First-principles data

r²SCAN run on Sc6BiP2Se3 (C2/m) finished: real part ε1 of the complex permittivity for 633 nm light = 4.9, absorptive part ε2 of the complex permittivity for 633 nm light = 7.7
r²SCAN run on cubic TiVPtZn (No. 216) finished: real part ε1 of the complex permittivity for 633 nm light = 22, absorptive part ε2 of the complex permittivity for 633 nm light = 42
r²SCAN run on CaMgZn4 (F-43m) finished: real part ε1 of the complex permittivity for 633 nm light = -12, absorptive part ε2 of the complex permittivity for 633 nm light = 25
r²SCAN run on monoclinic PtSnSb (No. 14) finished: real part ε1 of the complex permittivity for 633 nm light = 12, absorptive part ε2 of the complex permittivity for 633 nm light = 20
r²SCAN run on hexagonal CaPt3Ga2 (No. 191) finished: real part ε1 of the complex permittivity for 633 nm light = -8.3, absorptive part ε2 of the complex permittivity for 633 nm light = 12
r²SCAN run on tetragonal Ba2ZnAl7 (No. 115) finished: real part ε1 of the complex permittivity for 633 nm light = 4.6, absorptive part ε2 of the complex permittivity for 633 nm light = 33
r²SCAN run on tetragonal Sc3TiCu2 (No. 99) finished: real part ε1 of the complex permittivity for 633 nm light = -4.6, absorptive part ε2 of the complex permittivity for 633 nm light = 15
r2SCAN+rVV10 run on In3Te (Imma) finished: real part ε1 of the complex permittivity for 633 nm light = -2.5, absorptive part ε2 of the complex permittivity for 633 nm light = 31
r²SCAN run on tetragonal V3As2 (No. 83) finished: real part ε1 of the complex permittivity for 633 nm light = 5.7, absorptive part ε2 of the complex permittivity for 633 nm light = 19
r²SCAN run on cubic LaYIr4 (No. 216) finished: real part ε1 of the complex permittivity for 633 nm light = -15, absorptive part ε2 of the complex permittivity for 633 nm light = 35
r²SCAN run on orthorhombic V3GeC (No. 63) finished: real part ε1 of the complex permittivity for 633 nm light = -2.1, absorptive part ε2 of the complex permittivity for 633 nm light = 21
r2SCAN+rVV10 run on hexagonal Sr3PdSn3Bi2 (No. 189) finished: real part ε1 of the complex permittivity for 633 nm light = 1.7, absorptive part ε2 of the complex permittivity for 633 nm light = 14
r²SCAN run on orthorhombic IrGa3 (No. 63) finished: real part ε1 of the complex permittivity for 633 nm light = 5.7, absorptive part ε2 of the complex permittivity for 633 nm light = 19
r²SCAN run on hexagonal CrNi5 (No. 189) finished: real part ε1 of the complex permittivity for 633 nm light = -13, absorptive part ε2 of the complex permittivity for 633 nm light = 26
r2SCAN+rVV10 run on tetragonal Sn3PSe2 (No. 139) finished: real part ε1 of the complex permittivity for 633 nm light = 11, absorptive part ε2 of the complex permittivity for 633 nm light = 44
r²SCAN run on orthorhombic Sc3MgC4 (No. 71) finished: real part ε1 of the complex permittivity for 633 nm light = 1.2, absorptive part ε2 of the complex permittivity for 633 nm light = 11
r²SCAN run on orthorhombic Sr2Au3Sn (No. 25) finished: real part ε1 of the complex permittivity for 633 nm light = -1.1, absorptive part ε2 of the complex permittivity for 633 nm light = 11
r²SCAN run on Zr2Ir3In2 (R-3m) finished: real part ε1 of the complex permittivity for 633 nm light = 8.7, absorptive part ε2 of the complex permittivity for 633 nm light = 18
r²SCAN run on rhombohedral Sr2Rh3Pt (No. 166) finished: real part ε1 of the complex permittivity for 633 nm light = -13, absorptive part ε2 of the complex permittivity for 633 nm light = 18
r²SCAN run on cubic NdMg (No. 221) finished: real part ε1 of the complex permittivity for 633 nm light = -5.5, absorptive part ε2 of the complex permittivity for 633 nm light = 24
r²SCAN run on monoclinic Sc4C7 (No. 14) finished: real part ε1 of the complex permittivity for 633 nm light = 12, absorptive part ε2 of the complex permittivity for 633 nm light = 15
r2SCAN+rVV10 run on orthorhombic PtBi2 (No. 58) finished: real part ε1 of the complex permittivity for 633 nm light = 0.21, absorptive part ε2 of the complex permittivity for 633 nm light = 30
r²SCAN run on orthorhombic ZrRhSi (No. 62) finished: real part ε1 of the complex permittivity for 633 nm light = 5.1, absorptive part ε2 of the complex permittivity for 633 nm light = 22
r²SCAN run on LaWN3 (P4mm) finished: real part ε1 of the complex permittivity for 633 nm light = 10, absorptive part ε2 of the complex permittivity for 633 nm light = 2.9